DFT results

Compound, Case, Functional, Remark, LDOS at E_F (cation plane 7) [per eV per cation], LDOS at E_F (cation plane 8) [per eV per cation]
"MFM capacitor at V = 0 (film: Pca21 Hf₀.₅Zr₀.₅O₂ (001), both electrodes: Mo (110))", "8 cation planes thick, ordered alloy, bcc Mo strained to fit the film, abrupt single-domain model, polarization counted from cubic fluorite, with 1/6 O added for each outermost cation at its top interface, polarized toward the top interface, planes counted from the interface that the polarization points away from", r2SCAN+rVV10, not checked against measurements, 0.0077, 0.15